Calculated properties

| Compound | Symmetry | Case | Theory | Remark | Result |
|---|---|---|---|---|---|
| SiBr$_{2}$/MoSi$_{2}$(110) (tetragonal phase, Mo/Si-terminated) | - | - | optB88-vdW//rev-vdW-DF2 | the same calculation in rev-vdW-DF2 missed its lab check; some starts fell apart, so it may be short-lived | energy of adsorption (negative = exothermic) -3.01 eV; formation energy E$_{f}$ with respect to gaseous HBr, SiH$_{4}$ and H$_{2}$ -3.28 eV |
| amorphous In-Ga-O with In:Ga = 2:1 | - | O atom (bonded to 4 In; to 3 In without the defect; 3.16 Å from the defect) at interstitial H (charge -1; as a hydroxyl; nearest metals Ga at 2.4 Å, In at 2.5 Å, In at 2.6 Å, In at 2.6 Å and In at 2.9 Å) | HSE06 on r2SCAN geometries | such values missed their lab check; a learned potential made the glass; it may ionize in a larger cell; metals trap two of the electrons, and in HSE06 such forms are almost never as stable as charge +1 | ¹⁷O C_Q -2.62 MHz |
| gaseous Ru(allyl)(cod) | - | name: (allyl)(1,5-cyclooctadiene)ruthenium | binary-encounter-Bethe (BEB) theory on G0W0 levels//ωB97X-D3(BJ) | not checked against measurements | total electron ionization (EI) cross-section maximum 38.9 Å²; peak position of the electron-impact ionization cross section 70 eV |
| wurtzite GaN | P6$_{3}$mc, no. 186 | P–F complex ($\mathrm{P_{N}}$–$\mathrm{F_{i}}$), total magnetic moment 0 μB for q = +1 and 1 μB for q = 0 | DFT-r2SCAN | one charge is never the lowest (negative U); one vibration describes it poorly; such values missed their lab check | Huang–Rhys factor S for relaxation in charge state +1 from the geometry of charge state 0 49; effective vibrational quantum ħΩ at charge +1 along the generalized coordinate Q between charge states +1 and 0 22 meV; effective vibrational quantum ħΩ at charge 0 along the generalized coordinate Q between charge states +1 and 0 31 meV |
| a shorted capacitor of tetragonal (P4mm) PbTiO3 (001) on SrO-ended SrRuO3(001) and under Ag(001) | - | 17 cation planes thick, ending in TiO2, cubic perovskite SrRuO3 and fcc Ag strained to fit the film, abrupt single-domain model, polarized away from the top interface, planes counted from the interface that the polarization points away from | r2SCAN+rVV10 | not checked against measurements; the top electrode is strained by up to 5.0% | electronic density of states D(E$_{F}$) in cation layer 7 5.8e-06 per eV per cation; electronic density of states D(E$_{F}$) in cation layer 8 1.2e-05 per eV per cation; electronic density of states D(E$_{F}$) in cation layer 9 3.5e-05 per eV per cation; electronic density of states D(E$_{F}$) in cation layer 10 0.00011 per eV per cation; electronic density of states D(E$_{F}$) in cation layer 11 0.0040 per eV per cation; electronic density of states D(E$_{F}$) in cation layer 12 0.00094 per eV per cation |
| AlN | P63mc | cleavage on the (11-22) plane, wurtzite structure, a corrugated cut whose sides interlock by 0.31 Å, with Al outermost on one side and N on the other | DFT-r2SCAN | not checked against measurements; may depend on the slab's thickness | relaxed work of separation W$_{sep}$ in the 1×1 surface cell (both surfaces combined) 7.62 J/m2 |
| cuprite (Cu$_{2}$O) | - | C at the Cu position | DD-RSH-CAM | this charge state isn't settled | r$_{min}$(C–O), charge state q = -1 1.20 angstrom; distance of the C atom from the lattice site, charge -1 0.51 angstrom |
| MoO$_{2}$Cl$_{2}$ on Si-precovered Mo(321) (5.4 Si/nm²) | - | slab area 1.11 × 10⁻¹⁴ cm² per cell | rev-vdW-DF2 | it may split as it lands | minimum Mo(ads)-Mo(surf) bond distance 2.51 angstrom; minimum bond length from adsorbed-species molybdenum to surface silicon 2.92 angstrom; minimum bond length from adsorbed-species chlorine to surface molybdenum 2.46 angstrom; minimum bond length from adsorbed-species oxygen to surface silicon 1.66 angstrom; longest molybdenum-chlorine bond length in the adsorbate 2.46 angstrom; longest molybdenum-oxygen bond length in the adsorbate 1.97 angstrom |
| V$_{2}$N | P-31m, no. 162 | Fe at the vanadium position | RPBE on r2SCAN geometries | - | magnetic moment on the Fe atom 2.08 Bohr magnetons |
| gas-phase ion-pair formation e⁻ + MnCp(C2Me2)(CO) → MnCp(C2Me2)⁻ + CO⁺ + e⁻ | - | C2Me2: 2-butyne | PBE0-D3(BJ)//ωB97X-D3(BJ) | not checked against measurements; a ground state's spin is unsure | thermochemical reaction threshold ΔE(0 K) 14.49 eV |
| alpha-quartz SiO$_{2}$ | P3$_{2}$21, no. 154 | C–Cu complex ($\mathrm{C_{O}}$–$\mathrm{Cu_{i}}$), ground-state configuration in each charge state | DFT-r2SCAN | not checked against measurements | acceptor ionization energy (0/1-) 4.57 eV; pressure coefficient of the (0/-1) charge transition level with respect to the valence band edge 6 meV/GPa; pressure coefficient of E$_{C}$ − ε(0/-1) 87 meV/GPa |
| interstitial nitrogen just below the silicon-terminated (011) surface of IrSi | - | axes b < a < c, weakest-bound atom of a 5.1 N atoms/nm² adlayer (4 per cell), rest left on the surface, most stable site within 2.15 Å below the surface | rev-vdW-DF2 | this method missed its lab check on pure metals; the layer reconstructs the surface, and other reconstructions may be lower; a whole plane shifted sideways, so it may depend on the slab's size; metastable, as a structure with another adatom moved lies lower; reference state: metastable, as a structure with two adatoms bonded lies lower | energy relative to adsorbed N 1.02 eV |
| WF$_{6}$ + GeH$_{4}$ → WHF$_{5}$ + GeH$_{3}$F (gas-phase ligand exchange) | - | - | PW6B95-D3(BJ)//ωB97X-D3(BJ) | not checked against measurements | activation enthalpy at 298 K relative to the separated reactants on the singlet surface 130.4 kJ mol⁻¹ |
| reaction Ni(Me-amd)* → Ni* + Me-amd* on Al-terminated NiAl(100) | - | Me-amd: N,N'-dimethylacetamidinate | optB88-vdW//rev-vdW-DF2 | this method puts whole depositions too far uphill | Δ$_{r}$E for separately adsorbed species -0.31 eV |
| Sr and Si co-doped wurtzite GaN (25% and 25% of cation sites, respectively) | - | zero external stress, random alloy modelled by one Ga$_{24}$Sr$_{12}$Si$_{12}$N$_{48}$ SQS, no domain walls | DFT-PBEsol | not checked against measurements; functionals disagree widely | piezoelectric coefficient e$_{33}$ 0.59 C/m² |
| amorphous In-Zn-O with In:Zn = 1:2 | - | O atom (bonded to 2 In and 2 Zn; 2.47 Å from the defect) at an O vacancy holding one H (charge -1; as H on metal; the missing O was bonded to 2 In and 2 Zn; nearest metals Zn at 1.9 Å, In at 2.1 Å, Zn at 2.4 Å, In at 2.5 Å and Zn at 2.9 Å) | DFT-r2SCAN | not checked against measurements; a learned potential made the glass; it may ionize in a larger cell; metals trap two of the electrons, and in HSE06 such forms are almost never as stable as charge +1; includes a lasting rearrangement of the glass; without the cell's charged background, about 0.2 eV higher per unit of positive charge; with the core hole its sign may differ | initial-state ΔBE(O 1s) vs. the O mean in the defect-free film -0.21 eV; O 1s BE shift (initial state only, same atom, defective minus pristine) -0.07 eV |
| InAl$_{3}$P$_{4}$ | P-43m, no. 215 | Mn at the In position, atomically ordered alloy | DFT-HSE06 | this method missed its lab check on levels | ZPL of the conduction-band-to-defect transition (initial charge state 0) 1.94 eV; E$_{rel}$ (e⁻ capture at q = 0) 0.25 eV; mean energy of the phonons coupled to electron capture by a center of charge 0 37 meV; lower-bound estimate of the Huang–Rhys parameter S for electron trapping in charge state 0 6.7; classical barrier for nonradiative electron capture in the 0 charge state 2.81 eV; PL peak position for radiative electron capture by the 0 charge state 1.68 eV |
| C on Si's site near the interface of nitrided SiO2 on the polar faces of 4H-SiC | - | 3.2 Å into the 4H-SiC from interface 1, the Si face, (0001), of 4H-SiC against nitrided SiO2, at a site bonded to 4 C, Fermi level at the VBM of 4H-SiC, against graphite and Si | DFT-r2SCAN | one site in one model; not checked against measurements | ΔE$_{f}$, charge state +1 4.04 eV; ΔE$_{f}$, charge state 0 4.37 eV; ΔE$_{f}$, charge state -1 6.50 eV |
| *HCHO → *HCO + *H on Rh(111) predosed with fluorine to 11.9 atoms nm⁻² | - | slab area 1.01 × 10⁻¹⁴ cm² per cell | r2SCAN+rVV10//rev-vdW-DF2 | the same calculation in rev-vdW-DF2 missed its lab check on clean surfaces' barriers; an adsorbed state may be short-lived; the barrier may be too high, as the path starts above the reactants' lowest state; only an estimate, as no saddle converged; the slab's lower magnetic state isn't used | reverse activation barrier from the separately adsorbed products 0.24 eV |
| baddeleyite-type HfO$_{2}$ | - | S–Y complex ($\mathrm{S_{O}}$–$\mathrm{Y_{Hf}}$), charge 0, spin 1/2, on the O site with 3 Hf at a mean 2.08 Å, about C1 symmetry, nucleus: O with 3 Hf at 2.11 to 2.24 Å and 1 Y at 2.32 Å, 2.92 Å from the atom with the most spin | r2SCAN on HSE06 geometries | this charge is never the stable one | quadrupolar coupling constant χ of oxygen-17 0.51 MHz; Voronoi atomic spin population ρ 0.041 electrons |
| the reaction Ta(HN(CH3)2)(N(CH3)2)4(NH2)* → Ta(N(CH3)2)4(NH2)* + HN(CH3)2* on N-terminated ε-TaN(10-11) | - | - | rev-vdW-DF2 | - | Ta-N bond length in the transition state (breaking bond) 3.12 angstrom; absolute value of the transition-state imaginary frequency, frozen slab 44 cm⁻¹; Q$_{ads}$^TS (Bader, net) 0.02 e; ΔZPE‡ (forward) -0.04 eV |
| N on O's site near the interface of amorphous SiO2 on amorphous InGaZnO4 | - | 0.8 Å into the amorphous InGaZnO4 from interface 1, at a site bonded to 1 Ga + 1 In + 1 Si | DFT-HSE06 | one site in one model; this method missed its lab check | Fermi contact coupling of 17O at the atom carrying the most spin, charge state +3 -36.1 MHz |
| N$_{2}$O on an isolated monolayer of WSe$_{2}$ | - | non-dissociative adsorption, θ = 0.66 nm⁻² | r2SCAN+rVV10 | not checked against measurements | adsorption energy, defined as E(adsorbate/surface) − E(surface) − E(free adsorbate) -0.18 eV |
| a Ga dangling bond (backed by three N) near the interface of SiO2 on the polar faces of Al0.25Ga0.75N | - | 0.6 Å into the Al0.25Ga0.75N from interface 1, the metal face, (0001), of Al0.25Ga0.75N against SiO2, total charge 0, reaction: Ga• + H2O → Ga-OH + H | r2SCAN+rVV10 | one path at one site in one model; the released atom ends up bonded, not free; more than one step, with one saddle converged; the products have a lower arrangement; not checked against measurements | reverse energy barrier 0.04 eV |